Computed values

MnP-type nickel monosilicide in Pnma, substitutional lithium on the nickel site
functional: GGA-PBEsol
remark: not checked against measurements
ΔE^f (hydrostatic, ΔV/V<sub>0</sub> = -1.5%): 38 meV
ΔE^f (hydrostatic, ΔV/V<sub>0</sub> = +1.5%): -44 meV
formation energy shift under -2% in-plane biaxial strain on (001): 47 meV
formation energy shift under +2% in-plane biaxial strain on (001): -91 meV
change in defect formation energy at -1% strain under uniaxial stress along [100]: 9 meV
change in defect formation energy at +1% strain under uniaxial stress along [100]: -13 meV

wurtzite ZnO alloyed with Mg at 16.7% of the cation sites, (0001) film, -2% biaxial strain, one Zn<sub>40</sub>Mg<sub>8</sub>O<sub>48</sub> SQS, lowest-barrier unconstrained switching path found, 48 f.u.
functional: r²SCAN
remark: not checked against measurements
ferroelectric switching energy barrier: 65.2 meV per formula unit

stack of α-In2Se3 (fourfold side down), α-In2Se3 (fourfold side down) and α-In2Se3 (fourfold side up) (bottom to top) in AbBcA BaAcB AcBbA stacking, site order: bottom to top, uppercase = anion
functional: rev-vdW-DF2 with spin-orbit coupling
remark: not checked against measurements; rough, as the gap is nearly or fully closed
average electrostatic potential at the atoms of layer 2 relative to those of layer 1 (layers numbered from the bottom): -751.4 mV
average electrostatic potential at the atoms of layer 3 relative to those of layer 2 (layers numbered from the bottom): 82.4 mV

MnCl⁻ formation by electron attachment to gas-phase MnCl<sub>2</sub> with loss of a neutral chlorine atom
functional: B2GP-PLYP-D3(BJ)//ωB97X-D3(BJ)
remark: not checked against measurements
thermochemical threshold E<sub>th</sub>(0 K): 3.11 eV

Ir in Fm-3m, In on Ir's site
functional: LAK + defect scattering theory
residual resistivity per atomic percent in the dilute limit: 4.18 μΩ cm per at.%

amorphous In-Ga-Zn-O (In:Ga:Zn = 1:3:2), O atom (bonded to 1 In, 2 Ga and 1 Zn; to 2 Ga and 1 Zn without the defect; 3.25 Å from the defect) at an O vacancy holding two H (charge 0; as two H on metals; the missing O was bonded to 2 In, 1 Ga and 1 Zn; nearest metals In at 1.6 Å, Ga at 1.8 Å, Zn at 2.7 Å, In at 3.3 Å and Ga at 3.8 Å)
functional: LAK on r2SCAN geometries
remark: such values missed their lab check; a learned potential made the glass; the structure isn't a minimum in HSE06; includes a lasting rearrangement of the glass
oxygen-17 quadrupolar coupling C_Q: 3.03 MHz

the gas-phase dissociation SiEt2Cl2 → SiEt2Cl + Cl
functional: r2SCAN-D4//ωB97X-D3(BJ)
remark: not checked against measurements
ΔE<sub>diss</sub>(0 K): 4.85 eV

gas-phase reaction SiMe(OMe)3 → SiMe(OMe)2 + OMe
functional: ωB97M(2)//PBE0-D3(BJ)
remark: not checked against measurements
bond-breaking enthalpy at 298 K: 513.0 kJ/mol